First-principles data

unsupported (001) nanosheet comprising 6 cationic layers of orthorhombic Pca21-Hf0.5Zr0.5O2, polar axis c, Hf and Zr in alternate planes, with 2 × (O added as a peroxide) on each face per 26 Å² cell, faces named by its polarization as cut by PBEsol on r2SCAN+rVV10 geometries (remark: not checked against measurements; the film left that phase as it relaxed, and what it became depends on the search) => vacuum level at the polarization's positive face minus that at its negative face 0.02 eV
gaseous IrOI, name: iodooxoiridium by G0W0@ωB97X-D3(BJ)//ωB97X-D3(BJ) (remark: not checked against measurements; a ground state's spin is unsure; spin-contaminated) => binding energy of occupied level 7 (counted from the highest, with levels of like energy grouped) 14.8 eV, binding energy of occupied level 8 (counted from the highest, with levels of like energy grouped) 15.6 eV, binding energy of occupied level 9 (counted from the highest, with levels of like energy grouped) 21.8 eV, binding energy of occupied level 10 (counted from the highest, with levels of like energy grouped) 29.8 eV
amorphous GaZnO_x (Ga/Zn = 1/2), Ga atom (bonded to 5 O at 1.86 to 2.13 Å), defect-free quenched configuration #4 by r2SCAN with semicore states (remark: such values missed their lab check; a learned potential made the glass) => quadrupole coupling C_Q of ⁷¹Ga -11.3 MHz
amorphous In-Ga-Zn oxide (In:Ga:Zn = 2:1:3), In atom (with a share of the trapped electrons; neighbours O at 2.18, 2.20, 2.27 and 2.34 Å; nearest metal Zn at 2.80 Å; 4.44 Å from the defect) at interstitial H (charge -1; as a hydroxyl; nearest metals Zn at 2.3 Å, Zn at 2.3 Å, Zn at 2.5 Å, Zn at 2.6 Å and Zn at 2.8 Å) by LAK on r2SCAN geometries (remark: such values missed their lab check, which had only other elements; a learned potential made the glass; metals trap two of the electrons, and in HSE06 such forms are almost never as stable as charge +1; includes a lasting rearrangement of the glass) => quadrupole coupling C_Q of ¹¹⁵In -215 MHz, field-gradient asymmetry η 0.25